Within PET-MAD-S 1.6 (machine-learned potential), the (001) surface of BiF2Cl (Cmcm) (7.2 Å film) is found to have a γ_surf of 0.34 J/m^2.